Calculated properties

r2SCAN+rVV10 predicts that the band of the antisymmetric Si-O stretch of O bonded to two Si and Y (one mode per cell) at the reacting site after the step Y-O-H* + HfCl4 → Y-O-HfCl3* + HCl (earlier: YCp3 binds at O-H and loses Cp as CpH, then H2O replaces the grafted group's Cp with OH, releasing CpH (twice)) on (101)-oriented alpha-cristobalite SiO₂ with 4.9 Q3 Si-OH surface sites per nm² (1.6 nm² cell) (remark: such values missed their lab check in r2SCAN+rVV10; one OH had gained or lost an atom beforehand, which the equation doesn't show; the product may have lower forms) has a harm. freq. of 1046 cm-1 and a harmonic frequency with H replaced by D of 1044 cm-1.